Calculated properties

We ran ωB97X-D3(BJ) on the transition state of the gas-phase abstraction Ru(EtCp)(dmpd) + CH3 → Ru(cyclo[C(CH2CH2)CHCHCHCH])(dmpd) + CH4 (doublet path; dmpd: 2,4-dimethylpentadienyl) and found that its absolute value of the imaginary frequency is 1854 cm⁻¹, its net Hirshfeld charge on the first reactant moiety is 0.03 e and its spin density summed over the first reactant's atoms is 0.51.

When the wet-etch step in which aqueous HF2⁻ and NH4⁺ together break the Ta-O bond of the Ta2O5 model TaO(OH)2-OTaO(OH)2 (with 3 extra waters treated explicitly, 1 mol L⁻¹ preassembled etchant, metal first coordinates the incoming group) is calculated with ωB97M-V/SMD//B3LYP-D4 (remark: this method missed its lab check; includes the metal's uptake of water; the metal may hold too few waters; forms with a further bridge, which can be much lower, were left out), the electronic energy of the third intermediate relative to the separated reactants (with the bond whole and a new group other than water on the metal) is -216.7 kJ/mol and the electronic energy of the product complex relative to the isolated reactants is -173.3 kJ/mol.

When the reaction 1/2 O2(g) → O(surface) on RuAl (110) surface, bare before adsorption, with 4.0 × 10¹⁴ O atoms/cm² adsorbed (1.00 nm² surface cell) is calculated with rev-vdW-DF2//r²SCAN+rVV10 (remark: r2SCAN+rVV10 missed its lab check; r2SCAN+rVV10's magnetism here may be an artefact; this coverage is unstable against its neighbours, or a lower structure was missed), the coverage-averaged reaction energy, 0 → this coverage is -3.16 eV and the average ΔE of reaction over the coverage range from 1.0 per nm² to the present coverage is -3.16 eV.

We ran r²SCAN ΔSCF on HSE06 geometries on a Ga atom (bonded to 1 H at 1.53 Å and 3 N at 1.97 to 1.99 Å; 0.7 Å into the Al0.25Ga0.75N from the interface at the metal face (0001) of Al0.25Ga0.75N) in a stack of SiO2/Al0.25Ga0.75N stack with interfaces on the polar Al0.25Ga0.75N faces (remark: atoms' shifts narrowly missed their lab check; one small model of the interface) and found that its Ga 2p CLS vs. mean BE inside Al0.25Ga0.75N is -0.40 eV.

When an O atom (neighbours Ga at 1.77 Å (which has 4 O), Zn at 1.96 Å (4 O), Zn at 1.97 Å (4 O); 2.96 Å from the defect) at an O vacancy holding one H (charge +1; as H on metal; the missing O was bonded to 2 Ga and 1 Zn; nearest metals Ga at 1.8 Å, Zn at 2.0 Å, Ga at 2.7 Å, Zn at 3.1 Å and Zn at 3.6 Å) in underdense amorphous InGaZnO4 of density 5.24 g/cm³ is calculated with HSE06 ΔSCF on r²SCAN geometries (remark: not checked against measurements; a learned potential made the glass; without the cell's charged background, about 0.2 eV higher per unit of positive charge), the XPS chemical shift ΔEb of the O 1s level relative to its mean in the defect-free film is 0.29 eV.

When the aqueous oxidation of the Si-H bond of Si(OSiH3)3-H (a cluster model of silicon's native oxide) by H2O2 (3 additional explicit water molecules, 1 M etchant, stepwise oxidation) is calculated with ωB97M-V/C-PCM//B3LYP-D4 (remark: this method missed its lab check), the Gibbs free energy barrier at 25 °C (largest rise from the reactants or any preceding minimum) is 134.0 kJ/mol and the log10 of the per-bond transition state theory rate in s⁻¹ at 25 °C in 1 M etchant is -10.7.

We ran r²SCAN molecular dynamics on the O primary knock-on atom (PKA) in SiO2 (α-quartz lattice, CN = 2 (Si), N_atoms = 180, T = 0 K, angle of recoil to one of the atom's bond axes (away from that neighbor) ≈ 3°, to an outward bond vector = 43°, to the c axis = 109°, impact parameter b = 1.1 Å for Si at 1.2 Å along the recoil direction) (remark: this method missed its lab check in oxides) and found that its TDE for any surviving defect is 18.0 eV and its displacement threshold energy Ed for creating a Frenkel pair of any atom is 18.0 eV.

We ran HSE06+rVV10 on r²SCAN+rVV10 geometries on one Ta adatom on free-standing monolayer 1H-MoS2 with three vacant S columns around one ring (remark: the same calculation in r2SCAN+rVV10 missed its lab check) and found that its binding energy at the most stable site, relative to the free atom (positive = bound) is 8.25 eV, its energy at the penetration transition state, referenced to the free atom is -5.91 eV, its energy of the most strongly bound site measured from the adatom state on the pristine sheet is -5.33 eV and its relative energy of the pass-through transition state (zero: adatom on pristine sheet) is -2.98 eV.